Simulation summary

r2SCAN gives the 193Ir Mössbauer spectrum of Zr2IrPt in Pmc21, #26 an isomer shift against Ir metal (Ir) of 1.89 mm/s. r2SCAN gives the 193Ir Mössbauer spectrum of Y3Ir2Ga in P4/mmm, #123 an isomer shift against Ir metal (Ir) of 1.43 mm/s.